Simulation summary

According to PBEsol, Sr2AlTaO6 in I4/m (remark: doubtful) has a lowest optical phonon at the zone centre (negative if imaginary) of -40.43 cm⁻¹.
According to PBEsol, MgInAlTe4 in No. 82 (uniaxial [100] strain of +1%) has an energy relative to the unstrained cell of 0.246 meV/atom and a uniaxial stress, positive in tension of 0.242 GPa.
According to PBEsol, Ga2Al4N5P in P3m1 (+0.75% biaxial strain in the (11-20) plane) (remark: without LO-TO splitting) has a highest zone-center phonon of 771 cm-1.
At the PBEsol level, BaZnTe2O7 in No. 40 (at p = 7.5 GPa) shows a calculated smallest direct gap of 1.827 eV.